Calculated properties

ZnSnSbAs (I212121) by HSE06 → calculated E_gap 0.3 eV
titanium niobate (P1) by r²SCAN → calculated E_gap 2.6 eV